Calculated properties

Q: What does r2SCAN give for NiPdCuSb (space group F4̄3m, No. 216)?
A: The 5s orbital population per Sb atom (occupied states) is 1.6, the normalized first moment of the occupied Sb 5s projected density of states about E_F is -10.83 eV, the 5p orbital population per Sb atom (occupied states) is 3.6 and the normalized first moment of the occupied Sb 5p projected density of states about E_F is -4.84 eV.

Task: estimate the r2SCAN+U result for MnTcO₄F (space group C2/m, No. 12).
Answer: 3d orbital population per Mn atom (occupied states) 5.1, centroid of the occupied Mn 3d PDOS (E_VBM = 0) -2.35 eV, 4d orbital population per Tc atom (occupied states) 4.2, centroid of the occupied Tc 4d PDOS (E_VBM = 0) -6.56 eV, 2p orbital population per O atom (occupied states) 4.7 and centroid of the occupied O 2p PDOS (E_VBM = 0) -4.29 eV

Task: estimate the r2SCAN result for NaPdIO₆ (space group P312, No. 149).
Answer: 4d orbital population per Pd atom (occupied states) 7.9, centroid of the occupied Pd 4d PDOS (E_VBM = 0) -3.48 eV, 5p orbital population per I atom (occupied states) 1.5, centroid of the occupied I 5p PDOS (E_VBM = 0) -6.29 eV, 2p orbital population per O atom (occupied states) 4.9 and centroid of the occupied O 2p PDOS (E_VBM = 0) -2.73 eV

Q: What does r2SCAN+rVV10 give for C₂₂H₁₂MnO₈ (space group P1̄, No. 2)?
A: The 3d orbital population per Mn atom (occupied states) is 5.2, the centroid of the occupied Mn 3d PDOS (E_VBM = 0) is -1.57 eV, the 1s orbital population per H atom (occupied states) is 0.6, the centroid of the occupied H 1s PDOS (E_VBM = 0) is -6.70 eV, the 2p orbital population per C atom (occupied states) is 2.5 and the centroid of the occupied C 2p PDOS (E_VBM = 0) is -5.58 eV.

Task: estimate the r2SCAN result for Sc₈Ga₂Al (space group Immm, No. 71).
Answer: 3d orbital population per Sc atom (occupied states) 1.9, normalized first moment of the occupied Sc 3d projected density of states about E_F -1.17 eV, 4s orbital population per Ga atom (occupied states) 1.3, normalized first moment of the occupied Ga 4s projected density of states about E_F -6.58 eV, 4p orbital population per Ga atom (occupied states) 2.9 and normalized first moment of the occupied Ga 4p projected density of states about E_F -2.02 eV

Q: What does r2SCAN give for CrAu₈Al₂ (space group C2/m, No. 12)?
A: The 3d orbital population per Cr atom (occupied states) is 5.0, the normalized first moment of the occupied Cr 3d projected density of states about E_F is -1.47 eV, the 5d orbital population per Au atom (occupied states) is 9.7, the normalized first moment of the occupied Au 5d projected density of states about E_F is -5.04 eV, the 3p orbital population per Al atom (occupied states) is 2.5 and the normalized first moment of the occupied Al 3p projected density of states about E_F is -4.77 eV.

Task: estimate the r2SCAN result for Fe₂NiIr₅ (space group I4/mmm, No. 139).
Answer: 3d orbital population per Fe atom (occupied states) 6.5, normalized first moment of the occupied Fe 3d projected density of states about E_F -3.57 eV, 3d orbital population per Ni atom (occupied states) 8.8, normalized first moment of the occupied Ni 3d projected density of states about E_F -2.01 eV, 5d orbital population per Ir atom (occupied states) 8.0 and normalized first moment of the occupied Ir 5d projected density of states about E_F -3.49 eV

Task: estimate the r2SCAN result for ScRhIn4Ga (space group P4/mmm).
Answer: 5p orbital population per In atom (occupied states) 2.0, normalized first moment of the occupied In 5p projected density of states about E_F -3.66 eV, 4s orbital population per Ga atom (occupied states) 1.1, normalized first moment of the occupied Ga 4s projected density of states about E_F -6.35 eV, 4p orbital population per Ga atom (occupied states) 2.2 and normalized first moment of the occupied Ga 4p projected density of states about E_F -3.38 eV

Q: What does r2SCAN give for G-phase Nb₆Co₁₆Ge₇?
A: The 4d orbital population per Nb atom (occupied states) is 4.2, the normalized first moment of the occupied Nb 4d projected density of states about E_F is -2.53 eV, the 3d orbital population per Co atom (occupied states) is 7.9, the normalized first moment of the occupied Co 3d projected density of states about E_F is -2.34 eV, the 4s orbital population per Ge atom (occupied states) is 1.3 and the normalized first moment of the occupied Ge 4s projected density of states about E_F is -10.35 eV.

Task: estimate the r2SCAN result for CaTi₂Rh₃ (space group P4/mmm, No. 123).
Answer: 3d orbital population per Ti atom (occupied states) 2.7, normalized first moment of the occupied Ti 3d projected density of states about E_F -2.92 eV, 4d orbital population per Rh atom (occupied states) 8.4 and normalized first moment of the occupied Rh 4d projected density of states about E_F -3.05 eV

Q: What does r2SCAN+rVV10 give for Ba₂SiAs₃ (space group Cmce, No. 64)?
A: The 5p orbital population per Ba atom (occupied states) is 6.0, the normalized first moment of the occupied Ba 5p projected density of states about E_F is -12.88 eV, the 3p orbital population per Si atom (occupied states) is 2.5, the 4s orbital population per As atom (occupied states) is 1.7, the normalized first moment of the occupied As 4s projected density of states about E_F is -9.75 eV and the 4p orbital population per As atom (occupied states) is 4.2.

Task: estimate the r2SCAN result for Sr2Sn3 (space group Immm).
Answer: 5s orbital population per Sn atom (occupied states) 1.6, normalized first moment of the occupied Sn 5s projected density of states about E_F -7.01 eV, 5p orbital population per Sn atom (occupied states) 3.2 and normalized first moment of the occupied Sn 5p projected density of states about E_F -2.06 eV